Simulation summary

[DD-PBE0 on HSE06 geometries] aluminum nitride AlN, Ga_Al-Ti_Al pair, charge 0, spin 1/2, about C1 symmetry, nucleus: Al with 4 N at 1.87 to 1.89 Å, 3.19 Å from the atom with the most spin (remark: the isotropic part lacks core polarization): isotropic hyperfine parameter a for ²⁷Al = 8.18 MHz, ²⁷Al anisotropic hyperfine constant b (A∥ = a + 2b) = 0.81 MHz